DFT results

According to DFT-PBEsol, a two-dimensional structure of ordered W0.5Mo0.5Se2 (+0.75% uniaxial strain in its plane, at right angles to a shortest lattice vector) has an energy relative to the unstrained cell of 0.585 meV/atom and a uniaxial stress, positive in tension of 0.874 N/m. According to GFN1-xTB (tight binding), In3AlGa2N6 (space group P31m) (+3% uniaxial strain along [0001]) has an energy relative to the unstrained cell of 5.371 meV/atom and a uniaxial stress, positive in tension of 3.859 GPa. At the GFN1-xTB (tight binding) level, SnPb3Se4 (space group Cmmm) (+0.75% biaxial strain in the (001) plane) shows an energy relative to the unstrained cell of 1.494 meV/atom and a mean in-plane stress, positive in tension of 1.265 GPa. At the DFT-PBE level, AgBiCrMoO8 (space group I-4) (-3% biaxial strain in the (110) plane) shows an energy relative to the unstrained cell of 8.152 meV/atom and a mean in-plane stress, positive in tension of -3.191 GPa. According to BKS (force field), stishovite (SiO2) (space group P42/mnm) (+2.25% shear strain between [001] and [110]) has an energy relative to the unstrained cell of 3.317 meV/atom and a shear stress of 6.198 GPa. According to PET-OMat-S (machine-learned potential), a two-dimensional structure of NbMoS4 (+1% biaxial strain in its plane) has an energy relative to the unstrained cell of 2.629 meV/atom and a mean in-plane stress, positive in tension of 1.331 N/m. According to DFT-PBEsol, ordered Ga0.75Al0.25N (space group P3m1) (+1% biaxial strain in the (0001) plane) has an energy relative to the unstrained cell of 2.956 meV/atom and a mean in-plane stress, positive in tension of 4.188 GPa. According to DFT-PBE, ordered Hf0.25Zr0.75O2 (space group Pmm2) (+1% biaxial strain in the (010) plane) has an energy relative to the unstrained cell of 1.637 meV/atom and a mean in-plane stress, positive in tension of 2.224 GPa. At the DFT-PBEsol level, BaSrZr2O6 (space group Pmm2) (-3% uniaxial strain along [100], other dimensions held) shows an energy relative to the unstrained cell of 13.81 meV/atom and a uniaxial stress, positive in tension of -9.821 GPa. At the SevenNet-0+D3(BJ) (machine-learned potential) level, CuInP2Se6 (copper indium selenophosphate) (space group P-31c) (-0.75% biaxial strain in the (0001) plane) shows an energy relative to the unstrained cell of 0.588 meV/atom and a mean in-plane stress, positive in tension of -0.568 GPa. At the DFT-PBE level, RbTlBi2O4 (space group C2) (-2% uniaxial strain along [100]) shows an energy relative to the unstrained cell of 0.771 meV/atom and a uniaxial stress, positive in tension of -0.532 GPa. According to rev-vdW-DF2, ordered Ta0.5Nb0.5P (space group Imm2) (+2% biaxial strain in the (001) plane) has an energy relative to the unstrained cell of 15.05 meV/atom and a mean in-plane stress, positive in tension of 7.384 GPa. At the PET-OMat-S (machine-learned potential) level, MgSnO3 (magnesium metastannate) (space group R3c) (-3% uniaxial strain along [0001]) shows an energy relative to the unstrained cell of 6.423 meV/atom and a uniaxial stress, positive in tension of -5.848 GPa. At the GFN1-xTB (tight binding) level, Co3PdSi4 (space group R3) (-1% biaxial strain in the (10-10) plane) shows an energy relative to the unstrained cell of 1.729 meV/atom and a mean in-plane stress, positive in tension of -2.284 GPa. At the vdW-DF-C09 level, Nb3MoS8 (space group Pmm2) (+2% uniaxial strain along [001]) shows an energy relative to the unstrained cell of 3.874 meV/atom and a uniaxial stress, positive in tension of 3.442 GPa. At the PET-OMAD-S+D3(BJ) (machine-learned potential) level, wurtzite gallium antimonide (+0.5% biaxial strain in the (0001) plane) shows an energy relative to the unstrained cell of 0.524 meV/atom and a mean in-plane stress, positive in tension of 0.593 GPa. According to PET-OMat-S (machine-learned potential), In3Ga3Al2As8 (space group P3m1) (-1.2% biaxial strain in the (0001) plane) has an energy relative to the unstrained cell of 2.896 meV/atom and a mean in-plane stress, positive in tension of -1.538 GPa. At the PET-OMat-S (machine-learned potential) level, Hf3TiNb2N6 (space group C2/m) (-3% uniaxial strain along [001]) shows an energy relative to the unstrained cell of 9.211 meV/atom and a uniaxial stress, positive in tension of -9.217 GPa. According to MACE-MPA-0 (machine-learned potential), Pb2AlNbO6 (space group P4/mmm) (+2% biaxial strain in the (001) plane, other dimensions held) has an energy relative to the unstrained cell of 11.93 meV/atom and a mean in-plane stress, positive in tension of 7.086 GPa. At the DFT (LDA) level, LiNbO3 (space group C2/m) (+1.6% uniaxial strain along [010], other dimensions held) shows an energy relative to the unstrained cell of 1.923 meV/atom and a uniaxial stress, positive in tension of 3.404 GPa. At the TPSS level, InAu7O4 (space group C2/m) (+2% biaxial strain in the (100) plane) shows an energy relative to the unstrained cell of 0.753 meV/atom and a mean in-plane stress, positive in tension of 0.324 GPa. At the MACE-MPA-0 (machine-learned potential) level, Pd3As2Se2 (space group C2/m) (+5.4% shear strain between [010] and [001]) shows an energy relative to the unstrained cell of 1.865 meV/atom and a shear stress of 0.563 GPa. According to DFT-PBEsol, InVO4 (indium vanadate) (space group I41/a) (+0.75% uniaxial strain along [110]) has an energy relative to the unstrained cell of 0.166 meV/atom and a uniaxial stress, positive in tension of 0.734 GPa. At the MACE-MPA-0 (machine-learned potential) level, wurtzite boron phosphide (space group P63mc) (+3% uniaxial strain along [11-20]) shows an energy relative to the unstrained cell of 8.366 meV/atom and a uniaxial stress, positive in tension of 7.457 GPa. According to DFT-PBEsol, WC-type niobium mononitride (space group P-6m2) (+2.4% biaxial strain in the (10-10) plane, other dimensions held) (remark: doubtful) has an energy relative to the unstrained cell of 29.99 meV/atom. According to DFT-PBEsol, MgPbO2 (space group P4/nmm) (+1.6% uniaxial strain along [001]) has an energy relative to the unstrained cell of 0.069 meV/atom and a uniaxial stress, positive in tension of 0.332 GPa. According to DFT-r2SCAN, Ba3HfSn2O9 (space group P4/mmm) (-2% biaxial strain in the (001) plane) has an energy relative to the unstrained cell of 13.76 meV/atom and a mean in-plane stress, positive in tension of -7.726 GPa. According to DFT-PBE, InGa3Al2N6 (space group Cm) (+3.38% shear strain between [100] and [010]) has an energy relative to the unstrained cell of 4.081 meV/atom and a shear stress of 3.215 GPa. According to MACE-MPA-0 (machine-learned potential), B3 aluminum antimonide (+1.5% biaxial strain in the (111) plane) has an energy relative to the unstrained cell of 4.388 meV/atom and a mean in-plane stress, positive in tension of 1.528 GPa. At the MACE-MPA-0 (machine-learned potential) level, NiAu2O4 (space group I41/a) (+0.5% biaxial strain in the (001) plane) (remark: doubtful: it relaxed to a cell whose proportions differ from the given one's by over 8%) shows an energy relative to the unstrained cell of 0.503 meV/atom and a mean in-plane stress, positive in tension of 1.292 GPa. At the SevenNet-l3i5 (machine-learned potential) level, YMn6Sn6 (space group P6/mmm) (-1.2% uniaxial strain along [0001]) shows an energy relative to the unstrained cell of 1.691 meV/atom and a uniaxial stress, positive in tension of -2.575 GPa. At the GFN1-xTB (tight binding) level, In3PAs2 (space group P3m1) (+2% uniaxial strain along [0001]) shows an energy relative to the unstrained cell of 2.223 meV/atom and a uniaxial stress, positive in tension of 1.330 GPa.